Calculated properties

Calculations on cubic Ra2GdSbO6 [Fm-3m] with r2SCAN meta-GGA yield an energy above hull of 0.0 meV/atom, a cohesive energy of 5.50 eV/atom, a density of 8.70 g/cm³ and a formation energy with spin-orbit coupling of -2.835 eV/atom.
Calculations on tetragonal NaSrNb2O6F [I-4m2] with r2SCAN meta-GGA yield a nearest neighbours (Nb–O) of 1.77 Å, a nearest neighbours (Na–O) of 2.32 Å, a nearest neighbours (Nb–F) of 2.40 Å and a nearest neighbours (Sr–O) of 2.69 Å.
With HSE06 hybrid DFT, we obtain for CuMgV2O7 [P2/c] a sizes of the largest moments within atomic spheres (Cu) of 0.75 μB.
With r2SCAN meta-GGA, we obtain for trigonal Ba3SrSi2O8 [P-3m1] an electrons per atom (filled shells, Ba 5p) of 5.9, a band centre from the valence band top (filled shells, Ba 5p) of -10.74 eV, an electrons per atom (filled shells, Si 3p) of 0.9, a band centre from the valence band top (filled shells, Si 3p) of -3.25 eV, an electrons per atom (filled shells, O 2p) of 5.3 and a band centre from the valence band top (filled shells, O 2p) of -1.78 eV.
Calculations on orthorhombic MgCuAl4 [Cmcm] with r2SCAN meta-GGA yield an elastic constant (C44) of 40.8 GPa, an elastic constant (C55) of 54.2 GPa and an elastic constant (C66) of 29.2 GPa.
Calculations on monoclinic Sr4Mn2O7 [P21/c] with r²SCAN+U yield a bulk over shear modulus of 1.67, a longitudinal sound speed of 6.09 km/s, a transverse sound speed of 3.52 km/s, a mean sound speed of 3.91 km/s, a Debye temperature of 481 K and a minimum lattice thermal conductivity of 1.2 W/(m K).
Calculations on tetragonal NaLaCr2O8 [I-4m2] with r²SCAN shifted to the HSE06 gap yield a refractive index at 589 nm (across c) of 2.08 and a refractive index at 589 nm (along c) of 2.22.
Calculations on tetragonal Bi3Ni18AsS16 [I4/mmm] with r2SCAN meta-GGA yield a colour CIELAB (L*) of 79, a colour CIELAB (a*) of 0.00, a colour CIELAB (b*) of 9 and a colour CIELAB (C*) of 9.
With r²SCAN+rVV10, we obtain for C13H14FNO6 [P-1] an electron mass (along a) of 3.6 m_e and an electron mass (at 6° from the normal to the ac plane) of 19 m_e.
With r²SCAN+rVV10 shifted to the HSE06 gap, we obtain for triclinic C30H24N4O2 [P1] a refractive index at long wavelengths of 1.87, an electronic permittivity of 3.51, a refractive index at 589 nm of 1.98, a birefringence at long wavelengths of 0.443, a birefringence at 589 nm of 0.614 and a Abbe number of 8.2.
With r²SCAN+U+rVV10 shifted to the HSE06 gap, we obtain for KMnBr2Cl [P4/mmm] an onset of direct absorption at 1 per μm of 5.02 eV, a theoretical onset above band gap of 0.41 eV, an onset of direct absorption at 10 per μm of 5.16 eV, a direct absorption at 589 nm of 0.00 per μm and an efficiency of an ideal solar cell 0.5 μm thick by direct absorption of 0.0 %.
Calculations on orthorhombic MnNi14Ir [Amm2] with r2SCAN meta-GGA yield a formation energy of -0.02 eV per atom.